DFT results

Q: What does r²SCAN give for Cr3 Hf2 Mn1 (space group R-3m, rhombohedral)?
A: The V/N is 14.4 Å³ per atom.